First-principles data

Q: What does rVV10 give for carbon dioxide (CO2) (P4_2/mnm) (under 2 GPa)?
A: The lowest zone-center optical phonon frequency (negative if imaginary) is 127.4 cm⁻¹.

Task: estimate the DFT-PBEsol result for SnGe2 (C2221).
Answer: G_Hill 35.83 GPa, modulus of elasticity (Hill average) 87.07 GPa, ν (Hill average) 0.215, Vickers hardness HV from an empirical formula 5.410 GPa, longitudinal wave speed cL in a polycrystal 3.979 km s⁻¹ and transverse acoustic velocity vT in polycrystalline form 2.397 km s⁻¹

Task: estimate the GW (G0W0@r2SCAN) result for Al3PAs2 (I-4m2) (in the unit cell of Ga3PAs2).
Answer: calculated bandgap energy 2.27 eV

Q: What does DFT-PBEsol give for LaInGeN2O2 (P3m1) (remark: without LO-TO splitting)?
A: The highest Γ-point phonon frequency is 962 cm⁻¹.